According to rev-vdW-DF2, a (11-20)-oriented TlCdSbBr6 surface (space group P312) (film 3.6 angstroms in thickness) has an electron affinity (EA) of 4.36 eV. At the DFT (r2SCAN) level, CoPt3Cu2 (space group Pmm2) shows a volume per atom of 13.6 Å3/atom. At the r2SCAN+rVV10 level, BaCoSi2 (space group Pmmn) shows an electronic density of states near the Fermi level (within about 0.2 eV) of 0.510 states/eV per atom. At the Stillinger-Weber (force field) level, Zn3Cd5SeTe7 (space group Pmm2) shows a Hill-averaged shear modulus GH of 21.57 GPa, an isotropic Young's modulus in the Voigt–Reuss–Hill (VRH) scheme of 56.39 GPa, a highest Gamma-point phonon wavenumber of the calculated cell of 285.0 cm⁻¹, a mixing enthalpy with respect to Pmm2 Zn8SeTe7 and Pmm2 Cd8SeTe7 of 11.50 meV/atom, a Hill-averaged Poisson ratio of 0.307 and a polycrystalline longitudinal elastic wave velocity vl of 3.655 km/s. According to HSEsol, ScRh2Pt2In3 (space group Cm) (remark: doubtful: it includes the strain energy of another functional's geometry) has a mixing enthalpy with respect to R-3m ScRh4In3 and R-3m ScPt4In3 of -1.033 meV/atom. According to HSE12, the (100) surface of Sr2Cu2CoO2S2 (space group I4/mmm) (5.7 Å film) (remark: doubtful) has an electron affinity (EA) of 2.85 eV. At the DFT (r2SCAN) level, a (11-20)-oriented YScPd4Sn2 surface (space group R-3m) (film 9.3 angstroms in thickness) shows an electronic density of states near the Fermi level (within about 0.2 eV) of 0.561 states/eV per atom. At the HSE06@PBE level, the (100) surface of TeSe5 (space group C2) (21.1 Å film) shows a calculated band gap Eg of 0.90 eV. According to HISS, a 2D form of BaRh2F12 (space group P-1) (thickness 1 layer) has a net magnetization of 0.27 μB/atom. At the DFT (r2SCAN) level, a (110)-oriented HfZr2Ag surface (space group P4/mmm) (film 8.9 angstroms in thickness) shows a vacuum work function of 3.86 eV. According to PBEsol+D3, a 2D form of copper sulfate (space group P2_1/m) (2L) (remark: not the ground state) has a largest single-site spin moment (m_max) of 0.000 μ_B. At the r2SCAN+rVV10 level, a neutral Se vacancy in Li2HgSiSe4 (space group I-42m) (32-atom cell, from the pure elements) shows a formation enthalpy of 2.68 eV. At the DFT (PBEsol) level, Zr2N2O (space group I4/mmm) (remark: doubtful) shows a CBM effective mass of 0.32 m_e. According to DFT (r2SCAN), P substituting for O (site 2 of 2) in Pb3O4 (space group P42/mbc) (1 in 16) has a ΔE_sub of 4.15 eV. According to MS-B86bl, a neutral S vacancy (site 1 of 3) in a sheet of PtNb2S6 (27-atom cell) (remark: doubtful) has a vacuum work function of 5.27 eV. According to PBEsol+DMFT, MoCrAs4 (space group Cm) has a calculated band gap Eg of 0.00 eV. At the GAM level, a neutral P-on-Al antisite defect (next to 4 P) in Al5NP4 (space group I-4) (30-atom simulation cell, with respect to the elemental phases) shows a formation enthalpy of 2.20 eV. According to HISS, a (100)-oriented ZrTiAs2Te2 surface (space group Imm2) (film 3.6 angstroms in thickness) (remark: doubtful: it includes the strain energy of another functional's geometry) has a surface energy γ of 0.70 J/m². According to DFT-LDA, Pb replacing Sc in Sc2C3N6 (space group R-3c) (sublattice concentration 1/8) has a total spin magnetic moment of the cell of 1 μ_B and a largest single-site spin moment (m_max) of 0.207 μ_B. At the DFT (PBEsol) level, a (10-10)-oriented magnesium germanide surface (space group P-62m) (film 18.5 angstroms in thickness) shows a surface energy γ of 0.91 J/m². At the DFT (r2SCAN) level, Cu2CoSiO5 (space group C2/m) shows a volume per atom of 11.2 Å3/atom. At the PBEsol+DMFT level, Ti replacing Si (site 2 of 3) in orthorhombic barium disilicide (space group Pnma) (sublattice concentration 1/16) shows a largest screened d-shell local moment in the paramagnetic phase of 1.490 μ_B and a max. instantaneous d moment of 2.070 μ_B. At the hybrid DFT (HSE06) level, a (010)-oriented BaPd2Al5 surface (space group Immm) (film 11.0 angstroms in thickness) (remark: doubtful: it includes the strain energy of another functional's geometry) shows a surface energy γ of 1.17 J/m². According to DFT (r2SCAN), a (11-20)-oriented LaMnSbO6 surface (space group P312) (film 7.7 angstroms in thickness) has a calculated band gap Eg of 1.64 eV. At the PBEsol+DMFT level, Fe3Co4Al (space group P4/mmm) shows a largest screened d-shell local moment in the paramagnetic phase of 2.520 μ_B and a max. instantaneous d moment of 2.751 μ_B. At the DFT (PBEsol) level, Na2LiRhH6 (space group Fm-3m) shows a polycrystalline longitudinal elastic wave velocity vl of 5.536 km/s, a transverse elastic wave velocity in the polycrystal of 3.434 km/s and a Debye temperature ΘD from the average sound velocity of 536.1 K. At the DFT (r2SCAN) level, a neutral missing Cu atom in ScCu2O4 (space group I4_1/a) (28-atom simulation cell, with respect to the elemental phases) shows a formation enthalpy of 2.62 eV. At the r2SCAN+D3(BJ) level, a neutral Na vacancy in NaICl2 (space group R-3m) (28-atom cell, from the pure elements) (remark: doubtful: it includes the strain energy of another functional's geometry) shows a formation enthalpy of 3.94 eV. According to hybrid DFT (HSE06), C replacing N (site 2 of 4) in ScGa3Al2N6 (space group R3) (sublattice concentration 1/24) has a calculated widest gap in the density of states around EF of 2.497 eV, a calculated E_gap (HOMO-LUMO) of 1.167 eV, a total spin magnetic moment of the cell of 1 μ_B and a largest single-site spin moment (m_max) of 0.426 μ_B. At the hybrid DFT (HSE06) level, HfZrAu2Ge4 (space group P4mm) shows an electronic density of states near the Fermi level (within about 0.4 eV) of 0.349 states/eV per atom. At the SCAN+rVV10 level, HgPtCl6 (space group C2/m) shows a volume per atom of 24.2 Å3/atom. At the PBEsol+D3 level, a (11-20)-oriented CsZnAs surface (space group P-6m2) (film 8.4 angstroms in thickness) (remark: doubtful: it includes the strain energy of another functional's geometry) shows a surface energy γ of 0.54 J/m².